DFT results

Crystal; Symmetry; Case; Theory; Result
rhombohedral BiAlO3; R3c; interstitial Pd; the study of a defect (r2SCAN, against HSE06's band edges); "defect formation energy at mid-gap under the most favorable growth conditions 3.64 eV; formation energy of the interstitial with the Fermi level at midgap, referenced to the pure element 3.64 eV"
SnSCNF; Pnma, orthorhombic; interstitial Na atom (Na_i); the study of a defect (r2SCAN+rVV10, against HSE06's band edges); "defect formation energy at mid-gap under the most favorable growth conditions 1.64 eV; formation energy of the interstitial with the Fermi level at midgap, referenced to the pure element -1.27 eV"
ZrMgO3; R3c, rhombohedral; Ga atom occupying a Zr lattice site (GaZr); the study of a defect (r2SCAN, against HSE06's band edges, with one trapped carrier's self-interaction removed); defect formation energy at mid-gap under the most favorable growth conditions 0.39 eV
HfO2; Pca21; interstitial Ni; the study of a defect (r2SCAN, against HSE06's band edges); "defect formation energy at mid-gap under the most favorable growth conditions 3.20 eV; Ni_i formation energy (EF at midgap, elemental Ni reference) 3.20 eV"
SnIn2S; I-42d, tetragonal; interstitial Ar atom (Ar_i); the study of a defect (r2SCAN+rVV10, against HSE06's band edges); "defect formation energy at mid-gap under the most favorable growth conditions 1.61 eV; formation energy of the interstitial with the Fermi level at midgap, referenced to the pure element 1.61 eV"
Sc3YO6; P21/m, monoclinic; N atom occupying an O lattice site (NO); the study of a defect (r2SCAN, against HSE06's band edges); defect formation energy at mid-gap under the most favorable growth conditions 1.80 eV
TiS3; P21/m, monoclinic; interstitial Na atom (Na_i); the study of a defect (r2SCAN+rVV10, against HSE06's band edges); "defect formation energy at mid-gap under the most favorable growth conditions 1.15 eV; formation energy of the interstitial with the Fermi level at midgap, referenced to the pure element -1.08 eV"
HgMgSi2P4; I-4, tetragonal; interstitial Na atom (Na_i); the study of a defect (r2SCAN, against HSE06's band edges); "defect formation energy at mid-gap under the most favorable growth conditions 1.92 eV; formation energy of the interstitial with the Fermi level at midgap, referenced to the pure element 0.65 eV"
β-Si3N4; -; interstitial Ag atom (Ag_i); the study of a defect (r2SCAN, against HSE06's band edges); "defect formation energy at mid-gap under the most favorable growth conditions 3.15 eV; formation energy of the interstitial with the Fermi level at midgap, referenced to the pure element 3.15 eV"
TiZr3Pb4O12; I4mm, tetragonal; Pb interstitial (Pb_i); the study of a defect (r2SCAN, against HSE06's band edges); "defect formation energy at mid-gap under the most favorable growth conditions 2.33 eV; formation energy of the interstitial with the Fermi level at midgap, referenced to the pure element 2.33 eV"
Al3InP4; P-43m, cubic; Zn atom occupying an In lattice site (ZnIn); the study of a defect (r2SCAN, against HSE06's band edges); defect formation energy at mid-gap under the most favorable growth conditions 0.17 eV
Zn5Te4Se; P3m1; Cu on Zn's site; the study of a defect (r2SCAN+rVV10, against HSE06's band edges, with one trapped carrier's self-interaction removed); defect formation energy at mid-gap under the most favorable growth conditions 0.01 eV